DFT results

crystal	symmetry	method	remark	result
FeH4Rb	C2/m, monoclinic	hybrid DFT (HSE06)	-	calculated E_gap 0.92 eV
VNi6Zn	P4/mmm	DFT (r2SCAN)	-	magnetic moment per atom 0.07 μB per atom
MnS5SbSn2	Cmc2_1, orthorhombic	r2SCAN+rVV10	-	magnitude of e²qQ/h at the Sb site 59.0 MHz; highest ν_NQR(Sb) 17.1 MHz
CaSc2HfS6	R3	DFT (r2SCAN)	-	electron effective mass 2.60 m_e
V5Rh4Pd	P4/mmm	DFT (r2SCAN)	-	electronic density of states at the Fermi level N(EF) 0.90 per eV per atom
AcCdSbO	P4/nmm	hybrid DFT (HSE06)	-	calculated direct band gap 1.23 eV; calculated band gap with SOC 0.95 eV; calculated lowest direct bandgap including spin-orbit interaction 0.95 eV
C12H11BrN2O2	P-1, triclinic	r2SCAN+rVV10	-	E_f -0.14 eV per atom
Ca2Au5Si2	P4/mmm	DFT (r2SCAN)	-	imaginary dielectric function ε2 (interband only) at 3 eV 10; imaginary dielectric function ε2 (interband only) at 5 eV 5.1
SrAgAlF6	P-31c	hybrid DFT (HSE06)	-	calculated E_gap 5.08 eV
AuGeSc	Pnma, orthorhombic	hybrid DFT (HSE06)	-	calculated E_gap 0.00 eV
Ba4Pd3Pt	Pmm2, orthorhombic	DFT (r2SCAN)	metallic, and in good metals electrons carry most of the heat	bulk modulus divided by modulus of rigidity 2.37; longitudinal wave speed cL 2.80 km s⁻¹; transverse sound velocity 1.45 km s⁻¹; average sound speed v_avg 1.63 km s⁻¹; Debye characteristic temperature 155 K; κL,min 0.33 W m⁻¹ K⁻¹
CNb2P	P6_3/mmc, hexagonal	DFT (r2SCAN)	-	average QTAIM atomic volume of Nb 12.1 Å3; average QTAIM atomic volume of C 11.8 Å3; average QTAIM atomic volume of P 18.7 Å3
As2La6P3Se	C2/m, monoclinic	r2SCAN+rVV10	-	plasma energy ħω_p 2.82 eV; Fermi velocity vF (rms) 6.45 ×10⁵ m/s; product of electrical resistivity ρ and carrier mean free path λ 40.5 ×10⁻¹⁶ Ω m²; ωp,min 2.66 eV; highest plasma frequency ωp in any direction 2.93 eV; ρλ product along the best axis 37.0 ×10⁻¹⁶ Ω m²
C10H19N2O4P	P2_1, monoclinic	r2SCAN+rVV10	-	effective hole mass parallel to b 9.8 m_e; a-axis hole mass mh,a 20 m_e
ClCrCsO3	Pnma, orthorhombic	DFT (r2SCAN)	-	magnitude of e²qQ/h at the Cr site 23.7 MHz; highest ν_NQR(Cr) 11.8 MHz; principal EFG component Vzz at the Cl site 15.2 ×10²¹ V/m²; η of the EFG at Cl 0.01; magnitude of e²qQ/h at the Cl site 30.0 MHz; highest ν_NQR(Cl) 15.0 MHz
AsLa2Se	I4_1/amd, tetragonal	r2SCAN+rVV10	-	volume 28.8 A^3/atom